First-principles data

| Formula | Space group | Method | Formation enthalpy [eV/atom] |
|---|---|---|---|
| KB2C6 | Amm2 | PET-OMat-S (machine-learned potential) | -0.1 |